## cubic Fe₅O₈ (F4̄3m)
r2SCAN+U results
formation energy per atom: -1.46 eV/atom

## AgSiF6 (P21)
r2SCAN meta-GGA results
formation energy per atom: -2.57 eV/atom